First-principles data

Formula & System & Functional & Remark & Quadrupole coupling C_Q of ¹⁷O [MHz] \\
\hline
In-Zn-O in the amorphous phase (In:Zn at. ratio 5:1) & O atom (bonded to 3 In; to 4 In without the defect; 2.98 Å from the defect) at interstitial H (charge -1; as H on metal; nearest metals In at 1.8 Å, In at 2.6 Å, In at 2.7 Å, In at 3.0 Å and In at 3.1 Å) & HSE06 on r2SCAN geometries & such values missed their lab check; a learned potential made the glass; usually not the lowest form at this charge & 3.57 \\